First-principles data

HSE06 run on tetragonal FePtNi (space group I4mm) (remark: doubtful: it relaxed to a cell whose proportions differ from the given one's by over 8%) finished: lowest q = 0 optical phonon frequency ν_opt (minus sign if imaginary) = 145.7 1/cm
r²SCAN run on AlBN2 (space group Pmc21), -0.5% biaxial strain in the (001) plane finished: distance from boron to the furthest atom in its first coordination sphere = 1.677 Å, lattice strain Δd/d_0 of the (001) planes = 0.260 %
HSE06 run on orthorhombic Mg5Pt3 (space group Cmmm) (remark: doubtful: it relaxed to a cell whose proportions differ from the given one's by over 8%) finished: calculated band-gap energy = 0.00 eV
r²SCAN run on rhombohedral KAg2AsCl6 (space group R-3) finished: calculated minimum vertical band gap = 3.370 eV
r²SCAN+rVV10 run on monoclinic TiMoReS6 (space group Cm), pressurized to 4.5 GPa finished: volume per atom = 16.7 A^3/atom
WC run on orthorhombic Ir2In2B (space group Immm), pressurized to 4.5 GPa finished: calculated band-gap energy = 0.00 eV
SCAN run on orthorhombic Ti2C (space group Cmcm), keeping the Ti2O lattice finished: mean density of states in a window of roughly ±0.2 eV centred on E_F = 0.549 states/eV per atom
HSE12 run on rhombohedral AuBiTe2 (space group R-3m) finished: volume per atom = 28.4 A^3/atom
SevenNet-0 (machine-learned potential) run on tetragonal HfZrMoRh (space group P4mm) (remark: without LO-TO splitting) finished: ω_max(Γ) = 168 1/cm
r²SCAN run on CaGeO3 perovskite (space group Pnma), (100) plane strained biaxially by -2.25%, remaining dimensions unchanged finished: strain-induced change in total energy = 16.94 meV per atom, ⟨σ_∥⟩ (tension positive) = -12.30 GPa
optB88-vdW run on orthorhombic Mg2La3Sn (space group Cmmm) finished: volume per atom = 30.7 A^3/atom
PBEsol+SOC run on hexagonal CoMoN2 (space group P6_3mc) finished: calculated band-gap energy = 0.00 eV